Li$_2$InGaS$_4$ (I-4, No. 82) by SevenNet-0 (machine-learned potential) → Hill-averaged shear modulus G$_H$ 17.54 GPa, Young's modulus E in the Hill approximation 44.97 GPa, C$_{11}$ 46.63 GPa, C$_{12}$ 23.31 GPa, C$_{13}$ 29.43 GPa, C$_{33}$ 54.85 GPa
Co$_3$Pt$_4$Ni$_2$ (C2/m, No. 12) by EAM (force field) → Hill-averaged shear modulus G$_H$ 58.07 GPa, Young's modulus E in the Hill approximation 159.9 GPa, Poisson's ratio ν$_H$ in the Hill approximation 0.377, longitudinal sound speed in the polycrystalline material 4.314 km s⁻¹, v$_t$ (polycrystal) 1.916 km s⁻¹, Debye characteristic temperature from elastic data 277.1 K
LaRhGe (I41md) by PET-OMAD-S (machine-learned potential) (remark: doubtful: it relaxed to a cell whose proportions differ from the given one's by over 8%) → Hill-averaged shear modulus G$_H$ 10.23 GPa, Young's modulus E in the Hill approximation 29.62 GPa, C$_{11}$ 105.4 GPa, C$_{12}$ 76.57 GPa, C$_{13}$ 106.8 GPa, C$_{33}$ 155.5 GPa
Mn$_3$PtS$_8$ (R-3m, No. 166) by rVV10 → Hill-averaged shear modulus G$_H$ 19.24 GPa, Young's modulus E in the Hill approximation 49.77 GPa, C$_{11}$ 126.8 GPa, C$_{12}$ 32.24 GPa, C$_{13}$ 16.20 GPa, C$_{33}$ 39.82 GPa
VGeO$_4$ (I4$_1$md, No. 109) by PBEsol → Hill-averaged shear modulus G$_H$ 116.5 GPa, Young's modulus E in the Hill approximation 300.6 GPa, C$_{11}$ 459.1 GPa, C$_{12}$ 25.05 GPa, C$_{13}$ 196.3 GPa, C$_{33}$ 425.9 GPa
Fe$_2$Co$_2$Pd$_4$AsP$_3$ (Fmm2, No. 42) by MACE-MPA-0 (machine-learned potential) → Hill-averaged shear modulus G$_H$ 60.44 GPa, Young's modulus E in the Hill approximation 162.6 GPa, maximum phonon frequency at Γ (simulation cell) 365.4 cm⁻¹, energy relative to the composition-weighted average of FeCoPd$_2$P$_2$ and FeCoPd$_2$As$_2$ in their P-4m2 forms 3.485 meV per atom, Poisson's ratio ν$_H$ in the Hill approximation 0.345, longitudinal sound speed in the polycrystalline material 5.394 km s⁻¹
Ag$_5$CuAu$_2$ (Pmm2, No. 25) by EAM (force field) → Hill-averaged shear modulus G$_H$ 35.08 GPa, Young's modulus E in the Hill approximation 95.85 GPa, maximum phonon frequency at Γ (simulation cell) 182.4 cm⁻¹, energy relative to the composition-weighted average of Ag$_5$Cu$_3$ and Ag$_5$Au$_3$ in their Pmm2 forms -16.29 meV per atom, Poisson's ratio ν$_H$ in the Hill approximation 0.366, longitudinal sound speed in the polycrystalline material 3.631 km s⁻¹
Ni$_{12}$AlSi$_3$ (P4/mmm, No. 123) by SevenNet-l3i5 (machine-learned potential) → Hill-averaged shear modulus G$_H$ 77.60 GPa, Young's modulus E in the Hill approximation 206.7 GPa, C$_{11}$ 270.3 GPa, C$_{12}$ 171.2 GPa, C$_{13}$ 172.2 GPa, C$_{33}$ 271.3 GPa
Mg$_8$Pt$_2$Ni (C2/m, No. 12) by MACE-MPA-0 (machine-learned potential) → Hill-averaged shear modulus G$_H$ 25.19 GPa, Young's modulus E in the Hill approximation 65.80 GPa, Poisson's ratio ν$_H$ in the Hill approximation 0.306, longitudinal sound speed in the polycrystalline material 4.163 km s⁻¹, v$_t$ (polycrystal) 2.202 km s⁻¹, Debye characteristic temperature from elastic data 276.1 K
Ta$_5$WPt$_2$ (P-4m2, No. 115) by EAM (force field) → Hill-averaged shear modulus G$_H$ 63.97 GPa, Young's modulus E in the Hill approximation 173.2 GPa, maximum phonon frequency at Γ (simulation cell) 226.5 cm⁻¹, energy relative to the composition-weighted average of W$_3$Pt and Ta$_3$Pt in their Pm-3n forms -10.27 meV per atom, Poisson's ratio ν$_H$ in the Hill approximation 0.354, longitudinal sound speed in the polycrystalline material 4.051 km s⁻¹
CaSbO$_4$ (P-1, No. 2) by MACE-MPA-0 (machine-learned potential) → Hill-averaged shear modulus G$_H$ 35.94 GPa, Young's modulus E in the Hill approximation 95.22 GPa, Poisson's ratio ν$_H$ in the Hill approximation 0.325, longitudinal sound speed in the polycrystalline material 5.718 km s⁻¹, v$_t$ (polycrystal) 2.913 km s⁻¹, Debye characteristic temperature from elastic data 396.2 K
La$_4$AlGa$_3$O$_{12}$ (P-1, No. 2) by HSE06 → Hill-averaged shear modulus G$_H$ 95.66 GPa, Young's modulus E in the Hill approximation 243.7 GPa, maximum phonon frequency at Γ (simulation cell) 731.7 cm⁻¹, energy relative to the composition-weighted average of LaGaO$_3$ and LaAlO$_3$ in their Pnma forms 5.141 meV per atom, Poisson's ratio ν$_H$ in the Hill approximation 0.274, longitudinal sound speed in the polycrystalline material 6.588 km s⁻¹